Relaxed structures from a DFT study of the reaction SiH3* → SiH2* + H* (decomposition of an adsorbed fragment; the group's H moves to a surface C atom that is bonded to its site) at two bonded surface atoms (C-SiH3 and bare C) on otherwise H-covered diamond(110)

They can include metastable forms, forms that only their symmetry keeps from distorting, and reference structures, such as a clean host or a free molecule. Many lattices were held, and may come from another functional. Learned potentials proposed many of the starting structures, and made any amorphous part.

A slab (96 C, 49 H and 1 Si atoms, net moment 1 μB), relaxed in r2SCAN+rVV10 with the first 48 atoms held:
146
Lattice="10.0618 0 0 0 10.6722 0 0 0 20" pbc="T T F"
H 0 0.266 6
H 2.515 0.266 6
H 5.031 0.266 6
H 7.546 0.266 6
H 1.258 2.402 6
H 3.773 2.402 6
H 6.289 2.402 6
H 8.804 2.402 6
H 0 3.823 6
H 2.515 3.823 6
H 5.031 3.823 6
H 7.546 3.823 6
H 1.258 5.96 6
H 3.773 5.96 6
H 6.289 5.96 6
H 8.804 5.96 6
H 0 7.381 6
H 2.515 7.381 6
H 5.031 7.381 6
H 7.546 7.381 6
H 1.258 9.517 6
H 3.773 9.517 6
H 6.289 9.517 6
H 8.804 9.517 6
C 0 0.889 6.882
C 2.515 0.889 6.882
C 5.031 0.889 6.882
C 7.546 0.889 6.882
C 1.258 1.779 6.882
C 3.773 1.779 6.882
C 6.289 1.779 6.882
C 8.804 1.779 6.882
C 0 4.447 6.882
C 2.515 4.447 6.882
C 5.031 4.447 6.882
C 7.546 4.447 6.882
C 1.258 5.336 6.882
C 3.773 5.336 6.882
C 6.289 5.336 6.882
C 8.804 5.336 6.882
C 0 8.004 6.882
C 2.515 8.004 6.882
C 5.031 8.004 6.882
C 7.546 8.004 6.882
C 1.258 8.893 6.882
C 3.773 8.893 6.882
C 6.289 8.893 6.882
C 8.804 8.893 6.882
C 1.257 2.669 8.124
C 3.774 2.673 8.116
C 6.289 2.669 8.124
C 8.804 2.67 8.125
C 0 3.557 8.125
C 2.515 3.556 8.124
C 5.031 3.555 8.141
C 7.546 3.557 8.124
C 1.258 6.228 8.125
C 3.775 6.226 8.125
C 6.287 6.226 8.125
C 8.804 6.227 8.126
C 0 7.114 8.126
C 2.516 7.114 8.126
C 5.031 7.114 8.127
C 7.546 7.114 8.126
C 1.257 9.785 8.124
C 3.773 9.784 8.124
C 6.289 9.784 8.125
C 8.805 9.784 8.124
C 0 10.671 8.124
C 2.515 10.67 8.123
C 5.031 10.67 8.122
C 7.547 10.67 8.124
C 0 0.891 9.384
C 2.514 0.89 9.381
C 5.032 0.89 9.379
C 7.548 0.89 9.383
C 1.257 1.774 9.383
C 3.774 1.767 9.381
C 6.289 1.773 9.375
C 8.805 1.775 9.384
C 0 4.449 9.387
C 7.546 4.448 9.387
C 2.514 4.451 9.381
C 5.032 4.458 9.422
C 1.257 5.333 9.387
C 3.772 5.333 9.393
C 6.29 5.335 9.393
C 8.804 5.333 9.387
C 0.001 8.009 9.387
C 2.514 8.012 9.386
C 5.031 8.009 9.39
C 7.547 8.011 9.386
C 1.259 8.895 9.388
C 3.773 8.894 9.387
C 6.287 8.895 9.389
C 8.805 8.892 9.385
C 3.768 2.712 10.531
C 1.254 2.677 10.615
C 6.3 2.661 10.612
C 8.806 2.685 10.615
C 0.001 3.538 10.615
C 2.518 3.516 10.619
C 7.546 3.533 10.611
C 1.258 6.245 10.617
C 8.804 6.246 10.617
C 3.765 6.251 10.609
C 6.296 6.25 10.611
C 0 7.098 10.618
C 2.512 7.104 10.614
C 5.031 7.096 10.621
C 7.549 7.104 10.615
C 1.261 9.809 10.622
C 3.774 9.808 10.617
C 6.286 9.809 10.622
C 8.805 9.801 10.616
C 0 10.656 10.617
C 2.52 10.664 10.616
C 5.028 10.665 10.615
C 7.548 10.655 10.617
C 5.023 3.507 10.708
H 2.547 0.617 11.519
H 5 0.617 11.519
H 7.557 0.578 11.535
H 10.057 0.583 11.533
H 6.353 2.026 11.497
H 1.251 2.08 11.531
H 8.804 2.089 11.533
H 0.002 4.133 11.534
H 2.522 4.117 11.532
H 7.547 4.126 11.532
H 1.264 5.648 11.536
H 8.8 5.649 11.536
H 3.739 5.657 11.525
H 6.317 5.654 11.523
H 0.001 7.695 11.536
H 2.514 7.699 11.532
H 5.03 7.687 11.542
H 7.547 7.699 11.533
H 1.262 9.212 11.539
H 3.775 9.213 11.536
H 6.284 9.212 11.54
H 8.805 9.204 11.533
Si 4.969 3.961 12.601
H 5.052 5.353 13.121
H 6.109 3.248 13.241
H 3.732 3.385 13.192

A slab (96 C, 49 H and 1 Si atoms, net moment 1 μB), relaxed in r2SCAN+rVV10 with the first 48 atoms held:
146
Lattice="10.0618 0 0 0 10.6722 0 0 0 20" pbc="T T F"
H 0 0.266 6
H 2.515 0.266 6
H 5.031 0.266 6
H 7.546 0.266 6
H 1.258 2.402 6
H 3.773 2.402 6
H 6.289 2.402 6
H 8.804 2.402 6
H 0 3.823 6
H 2.515 3.823 6
H 5.031 3.823 6
H 7.546 3.823 6
H 1.258 5.96 6
H 3.773 5.96 6
H 6.289 5.96 6
H 8.804 5.96 6
H 0 7.381 6
H 2.515 7.381 6
H 5.031 7.381 6
H 7.546 7.381 6
H 1.258 9.517 6
H 3.773 9.517 6
H 6.289 9.517 6
H 8.804 9.517 6
C 0 0.889 6.882
C 2.515 0.889 6.882
C 5.031 0.889 6.882
C 7.546 0.889 6.882
C 1.258 1.779 6.882
C 3.773 1.779 6.882
C 6.289 1.779 6.882
C 8.804 1.779 6.882
C 0 4.447 6.882
C 2.515 4.447 6.882
C 5.031 4.447 6.882
C 7.546 4.447 6.882
C 1.258 5.336 6.882
C 3.773 5.336 6.882
C 6.289 5.336 6.882
C 8.804 5.336 6.882
C 0 8.004 6.882
C 2.515 8.004 6.882
C 5.031 8.004 6.882
C 7.546 8.004 6.882
C 1.258 8.893 6.882
C 3.773 8.893 6.882
C 6.289 8.893 6.882
C 8.804 8.893 6.882
C 1.257 2.669 8.124
C 3.773 2.672 8.116
C 6.289 2.67 8.126
C 8.804 2.67 8.124
C 0 3.557 8.125
C 2.515 3.556 8.125
C 5.031 3.555 8.142
C 7.546 3.557 8.124
C 1.258 6.227 8.125
C 3.775 6.225 8.126
C 6.286 6.226 8.126
C 8.804 6.227 8.126
C 0 7.115 8.126
C 2.516 7.114 8.126
C 5.031 7.114 8.126
C 7.545 7.114 8.127
C 1.257 9.784 8.124
C 3.773 9.784 8.124
C 6.289 9.784 8.125
C 8.805 9.784 8.124
C 0 10.67 8.124
C 2.514 10.67 8.122
C 5.032 10.67 8.122
C 7.547 10.67 8.124
C 0 0.891 9.384
C 2.514 0.889 9.379
C 5.032 0.889 9.379
C 7.549 0.89 9.384
C 1.257 1.773 9.382
C 3.773 1.765 9.378
C 6.29 1.771 9.378
C 8.806 1.775 9.383
C 0 4.45 9.387
C 7.546 4.449 9.384
C 2.513 4.452 9.383
C 5.032 4.458 9.424
C 1.257 5.334 9.388
C 3.772 5.334 9.395
C 6.289 5.335 9.396
C 8.804 5.334 9.387
C 0.001 8.009 9.388
C 2.515 8.012 9.386
C 5.031 8.011 9.387
C 7.546 8.01 9.387
C 1.259 8.895 9.388
C 3.773 8.895 9.386
C 6.287 8.895 9.388
C 8.805 8.892 9.386
C 3.766 2.71 10.525
C 1.254 2.677 10.615
C 6.303 2.663 10.616
C 8.807 2.685 10.613
C 0.002 3.538 10.615
C 2.518 3.517 10.62
C 7.55 3.537 10.608
C 1.259 6.245 10.618
C 8.803 6.245 10.618
C 3.769 6.254 10.611
C 6.29 6.252 10.616
C 0 7.097 10.619
C 2.513 7.104 10.615
C 5.03 7.102 10.616
C 7.548 7.102 10.618
C 1.261 9.809 10.622
C 3.774 9.809 10.616
C 6.286 9.809 10.622
C 8.805 9.801 10.616
C 0 10.656 10.617
C 2.52 10.665 10.616
C 5.027 10.666 10.616
C 7.549 10.654 10.617
C 5.021 3.503 10.701
H 2.548 0.618 11.518
H 5 0.618 11.519
H 7.558 0.577 11.535
H 10.057 0.584 11.533
H 6.361 2.029 11.507
H 1.25 2.079 11.53
H 8.804 2.091 11.532
H 0.002 4.132 11.534
H 2.523 4.119 11.533
H 7.556 4.135 11.521
H 1.264 5.648 11.537
H 8.801 5.648 11.537
H 3.76 5.662 11.525
H 6.295 5.657 11.533
H 0.001 7.695 11.536
H 2.514 7.7 11.533
H 5.029 7.697 11.535
H 7.548 7.699 11.535
H 1.262 9.212 11.539
H 3.774 9.214 11.536
H 6.283 9.212 11.539
H 8.806 9.204 11.533
Si 4.977 3.827 12.595
H 4.804 2.464 13.168
H 6.242 4.359 13.171
H 3.895 4.661 13.179

A slab (96 C, 49 H and 1 Si atoms, net moment 1 μB), relaxed in r2SCAN+rVV10 with the first 48 atoms held:
146
Lattice="10.0618 0 0 0 10.6722 0 0 0 20" pbc="T T F"
H 0 0.266 6
H 2.515 0.266 6
H 5.031 0.266 6
H 7.546 0.266 6
H 1.258 2.402 6
H 3.773 2.402 6
H 6.289 2.402 6
H 8.804 2.402 6
H 0 3.823 6
H 2.515 3.823 6
H 5.031 3.823 6
H 7.546 3.823 6
H 1.258 5.96 6
H 3.773 5.96 6
H 6.289 5.96 6
H 8.804 5.96 6
H 0 7.381 6
H 2.515 7.381 6
H 5.031 7.381 6
H 7.546 7.381 6
H 1.258 9.517 6
H 3.773 9.517 6
H 6.289 9.517 6
H 8.804 9.517 6
C 0 0.889 6.882
C 2.515 0.889 6.882
C 5.031 0.889 6.882
C 7.546 0.889 6.882
C 1.258 1.779 6.882
C 3.773 1.779 6.882
C 6.289 1.779 6.882
C 8.804 1.779 6.882
C 0 4.447 6.882
C 2.515 4.447 6.882
C 5.031 4.447 6.882
C 7.546 4.447 6.882
C 1.258 5.336 6.882
C 3.773 5.336 6.882
C 6.289 5.336 6.882
C 8.804 5.336 6.882
C 0 8.004 6.882
C 2.515 8.004 6.882
C 5.031 8.004 6.882
C 7.546 8.004 6.882
C 1.258 8.893 6.882
C 3.773 8.893 6.882
C 6.289 8.893 6.882
C 8.804 8.893 6.882
C 1.258 2.67 8.124
C 3.774 2.67 8.126
C 6.289 2.67 8.127
C 8.804 2.669 8.124
C 0 3.557 8.124
C 2.516 3.557 8.125
C 5.031 3.555 8.142
C 7.546 3.557 8.124
C 1.258 6.227 8.125
C 3.775 6.225 8.125
C 6.286 6.225 8.126
C 8.804 6.227 8.125
C 0 7.113 8.124
C 2.516 7.113 8.125
C 5.031 7.114 8.125
C 7.546 7.113 8.125
C 1.257 9.785 8.123
C 3.773 9.785 8.124
C 6.289 9.785 8.124
C 8.805 9.784 8.123
C 0 10.671 8.123
C 2.515 10.67 8.123
C 5.031 10.671 8.124
C 7.547 10.67 8.124
C 0 0.891 9.383
C 2.514 0.891 9.384
C 5.031 0.891 9.384
C 7.548 0.891 9.385
C 1.257 1.775 9.384
C 3.773 1.773 9.379
C 6.289 1.774 9.381
C 8.806 1.774 9.383
C 2.516 4.45 9.386
C 7.547 4.449 9.383
C 0 4.45 9.386
C 5.031 4.455 9.427
C 1.258 5.334 9.386
C 3.773 5.335 9.391
C 6.289 5.334 9.394
C 8.804 5.334 9.386
C 0 8.007 9.384
C 2.513 8.011 9.382
C 5.031 8.011 9.384
C 7.547 8.01 9.384
C 1.256 8.892 9.383
C 3.773 8.893 9.384
C 6.289 8.893 9.384
C 8.805 8.891 9.384
C 1.255 2.685 10.614
C 3.762 2.668 10.614
C 6.303 2.671 10.618
C 8.808 2.684 10.612
C 0.001 3.539 10.615
C 2.512 3.535 10.613
C 7.554 3.537 10.608
C 1.258 6.246 10.616
C 8.803 6.245 10.616
C 3.767 6.256 10.605
C 6.29 6.255 10.611
C -0.001 7.097 10.616
C 2.512 7.105 10.611
C 5.029 7.103 10.613
C 7.548 7.102 10.616
C 1.257 9.8 10.614
C 3.773 9.802 10.616
C 6.289 9.802 10.616
C 8.805 9.8 10.614
C 0 10.654 10.614
C 2.514 10.653 10.615
C 5.031 10.656 10.616
C 7.548 10.653 10.616
C 5.031 3.529 10.694
H 0 0.579 11.532
H 2.509 0.574 11.534
H 5.031 0.581 11.535
H 7.552 0.574 11.536
H 3.72 2.04 11.511
H 6.349 2.044 11.517
H 1.256 2.088 11.532
H 8.805 2.09 11.531
H 2.509 4.132 11.531
H 7.568 4.137 11.519
H 10.061 4.135 11.533
H 8.801 5.649 11.535
H 1.263 5.651 11.535
H 3.756 5.668 11.521
H 6.295 5.663 11.534
H -0.001 7.695 11.533
H 2.513 7.7 11.53
H 5.028 7.696 11.533
H 7.549 7.698 11.533
H 1.256 9.202 11.531
H 3.773 9.204 11.533
H 6.288 9.204 11.533
H 8.806 9.203 11.532
Si 5.056 3.953 12.585
H 6.377 4.299 13.179
H 4.048 4.847 13.22
